First-principles data

monoclinic B₆As₅Sb (Pm), point defect Va_As⁰ (site 4 of 5), 48-site supercell
functional: DFT-LDA
remark: doubtful: the moment doesn't fit the electron count, so bands are partly filled on this k-mesh
M_tot per cell: 0.866 μ_B
max. atomic spin moment ms: 0.096 μ_B

tetragonal InAs (P4₂/mnm), (001) slab, film thickness 8.6 Å
functional: DFT (PBEsol)
CBM depth below vacuum: 4.36 eV
observed: InAs (cubic, F-43m): electron affinity 4.9 eV

tetragonal CdHg₃Te₄ (I-42m)
functional: r2SCAN meta-GGA
elastic stiffness coefficient c44: 19.78 GPa
VRH Poisson's ratio: 0.347
polycrystalline longitudinal sound velocity: 2.854 km s⁻¹
shear sound speed (polycrystalline): 1.381 km s⁻¹
Debye temperature from elastic constants: 140.6 K

L12 TiPd₃ (Pm-3m), (311) slab, film thickness 7.0 Å
functional: r2SCAN meta-GGA
mean nearest-neighbour distance: 2.533 Å
extent of the slab's atomic coordinates along the surface normal: 5.674 Å
minimum nearest-neighbour distance: 2.432 Å

Hf3TiSe8 (R-3m), sheet, 2 layers
functional: rev-vdW-DF2
IP: 5.51 eV

rhombohedral BaIrNiCu (R3m), point defect Ag_Ir, site fraction 1/8
functional: DFT-LDA
remark: doubtful: it includes the strain energy of another functional's geometry
substitution energy E_sub: 0.19 eV

orthorhombic AgInS₂ (Pmn2₁), (100) slab, film thickness 6.2 Å
functional: PBEsol+D3(BJ)
CBM depth below vacuum: 4.48 eV

Y2Pd6PS7 (I222), middle pair
functional: r2SCAN meta-GGA
shortest P–P distance: 4.691 Å